Calculated properties

formula  method  remark  shortest distance to an S atom at the most stable adsorption site [Å]  height above the topmost atom of the clean surface at the most stable adsorption site [Å]  Bader partial charge at the energetically preferred site [e]  magnitude of the Hirshfeld atomic spin population N↑ − N↓ of the adatom at the minimum-energy site [μB]
a single W adatom on monolayer MoS2  r²SCAN+rVV10  the adatom is metastable, as it's lower once it enters or rearranges the surface  2.21  1.15  0.98  2.41